DFT results

Mo/Si-terminated tetragonal MoSi$_2$(110) surface with subsurface interstitial O, O coverage 5.6 atoms/nm² (3 per cell), most weakly bound atom at its most stable subsurface site within 2.15 Å of the surface, the rest staying adsorbed; rev-vdW-DF2 (remark: metastable, as a structure with another adatom moved lies lower); vibrational wavenumber of O in the frozen host (lowest of its three modes): 345 1/cm; O vibrational frequency (second highest of three modes, frozen lattice): 394 1/cm; highest of the three vibrational frequencies of O (host atoms fixed): 670 1/cm
the transition state for diffusion of O into the Al-terminated NiAl(100) surface, the most weakly bound atom of an adsorbed layer of 10.6 O atoms/nm² (7 per cell), with the others left on the surface, between its most stable site on the surface and that up to 2.15 Å deep; rev-vdW-DF2 (remark: the layer reconstructs the surface, and other reconstructions may be lower; a whole plane shifted sideways, so it may depend on the slab's size; rough, as the saddle is mainly a motion of other atoms; the saddle leads to a state with a displaced host atom); frozen-host vibration frequency of the oxygen atom for the softer of its two modes transverse to the path: 361 1/cm; ν$_⊥$(O) (higher of two modes perpendicular to the path, fixed host): 652 1/cm
subsurface interstitial O under the Si/Ti-terminated C54-TiSi$_2$(131) surface, axes a < b < c, the most weakly bound atom of an adsorbed layer of 5.4 O atoms/nm² (4 per cell), with the others left on the surface, most stable site up to 2.15 Å deep; rev-vdW-DF2 (remark: metastable, as a structure with another adatom moved lies lower); vibrational wavenumber of O in the frozen host (lowest of its three modes): 303 1/cm; O vibrational frequency (second highest of three modes, frozen lattice): 411 1/cm; highest of the three vibrational frequencies of O (host atoms fixed): 610 1/cm